Computed values

Compound, Space group, Functional, Result
Co₂CaGeC, Cmcm, r2SCAN, C 2p electron count per atom (filled states) 3.3; occupied C 2p band centre relative to E_F -3.94 eV
Ba2AgCo3F12, C2/m, r2SCAN+U, Ag 4d electron count per atom (filled states) 10; centre of gravity of the occupied Ag 4d states with respect to the top of the valence band -0.62 eV; Ba 5p electron count per atom (filled states) 5.9; centre of gravity of the occupied Ba 5p states with respect to the top of the valence band -11.19 eV; Co 3d electron count per atom (filled states) 7.0; centre of gravity of the occupied Co 3d states with respect to the top of the valence band -3.35 eV
AgLaSrS₃, Pnma, r2SCAN, Ag 4d electron count per atom (filled states) 9.8; centre of gravity of the occupied Ag 4d states with respect to the top of the valence band -3.80 eV; La 5d electron count per atom (filled states) 1.7; La 4f electron count per atom (filled states) 0.2; centre of gravity of the occupied La 4f states with respect to the top of the valence band -1.45 eV; S 3p electron count per atom (filled states) 5.0
MoTi₂Ge, P4/mmm, r2SCAN, Ge 4p electron count per atom (filled states) 3.1; occupied Ge 4p band centre relative to E_F -3.43 eV